First-principles data

MS1 run on TiAl12 (Im-3), (001) surface, 3.8 Å film (remark: doubtful: it includes the strain energy of another functional's geometry) finished: surface energy σ = 1.13 J m⁻²
SevenNet-0 (machine-learned potential) run on Ru2RhCoAl4 (#160) (remark: without LO-TO splitting) finished: highest-frequency Γ mode without LO–TO splitting = 306 cm-1